Calculated properties

Within LAK on r2SCAN geometries, a Zn atom (bonded to 4 O; 3.27 Å from the defect) at an O vacancy holding two H (charge 0; as two H on metals; the missing O was bonded to 2 Ga and 1 Zn; nearest metals Ga at 1.9 Å, Zn at 2.1 Å, Ga at 2.5 Å, Ga at 3.1 Å and Zn at 3.4 Å) in amorphous InGaZnO4 (remark: such values missed their lab check; a learned potential made the glass) is found to have a ⁶⁷Zn quadrupolar coupling constant C_Q of 25.6 MHz.